Calculated properties

Sc₆RhAu₅ in #65 | r²SCAN | calculated band gap Eg: 0.00 eV
K2CuCoF6 in P4/mmm | HSE06 | calculated Eg^dir: 3.27 eV
Rb₃TlPu₂Se₆ in #12 | r2SCAN+rVV10 | formation energy from the elements: -1.46 eV/atom
ordered Zr₀.₅Ti₀.₅Zn₂ in #47 | r²SCAN | distance between nearest zinc atoms: 2.39 Å | distance between the nearest titanium and zinc atoms: 2.86 Å | distance between the nearest zirconium and zinc atoms: 2.92 Å